Zr3Cu4Sn6 (space group I4/mmm) by r²SCAN -> per-atom electron population of the occupied Sn(5p) states 3.0, normalized first moment of the occupied Sn 5p projected density of states about EF -3.45 eV
Pb₄Bi₂Te₂Se₅ (space group R3̄m, rhombohedral) by r2SCAN+rVV10 -> per-atom electron population of the occupied Te(5s) states 1.9, barycentre of the filled part of the Te 5s band referenced to the valence band edge Ev -10.76 eV, per-atom electron population of the occupied Te(5p) states 4.3, barycentre of the filled part of the Te 5p band referenced to the valence band edge Ev -2.28 eV, per-atom electron population of the occupied Se(4p) states 4.6, barycentre of the filled part of the Se 4p band referenced to the valence band edge Ev -2.48 eV